Calculated properties

Li6ZnCl8 (Fm-3m), start: r²SCAN by G0W0 from r²SCAN -> lowest direct Eg^QP (G0W0 from r2SCAN) 7.57 eV, G₀W₀/r²SCAN gap difference Eg(direct) − Eg(fundamental) 0.00 eV
half-Heusler LiMgSb by r2SCAN -> magnetic moment per atom 0.0 μB per atom
Y12Co5Bi (Immm) by r2SCAN -> bulk modulus B 56 GPa
La3SiTe2 (Fddd) by r²SCAN+rVV10 -> bulk modulus B 59 GPa
AgBi5S8 (F-43m), (310) surface by r2SCAN (remark: perhaps lowered by a distortion) -> specific surface energy 0.3 J m⁻²
Ta3NiB3 (Cmcm) by r2SCAN -> volume per atom 11 Å³ per atom
HgBiAs (C2/m) by r²SCAN+rVV10 -> volume per atom 26 Å³ per atom
Ca2Ta2O7 (Fd-3m) by r2SCAN -> mass density 6.48 g/cm3, crystal binding energy relative to isolated atoms 6.95 eV per atom
RbScTe2 (R-3m) by the relaxation of a second structure type (r²SCAN) -> theoretical shift in the Kohn–Sham gap upon conversion to the chalcopyrite polymorph 1.19 eV, relative volume change on going to the chalcopyrite phase 26.1 %
Co5Ni (P-62m) by r2SCAN -> volume per atom 11 Å³ per atom
Zn2SeS (P-4m2) by HSE06 -> theoretical energy gap 2.8 eV
Ca2PN3 (Cmce) by r2SCAN -> rigidity modulus 76.7 GPa, E 192 GPa
PrGa5 (I4/mmm), spin polarization neglected by r2SCAN -> volume per atom 20 Å³ per atom
Cu2Cr3SbS8 (R-3m) by PBEsol+DMFT at 600 K with a fixed double counting, paramagnetic -> paramagnetic DMFT band gap 0.0 eV, largest DMFT instantaneous on-site magnetic moment (z component) 3.33 μ_B, DMFT persistent local moment 3.10 μ_B
KInSe2 (I-42d) by r²SCAN+rVV10 -> mass density 4.11 g/cm3, energy relative to competing phases 52 meV per atom, crystal binding energy relative to isolated atoms 3.30 eV per atom
Ga2SnBi2 (C2/m) by r²SCAN+rVV10 -> magnetic moment per atom 0.0 μB per atom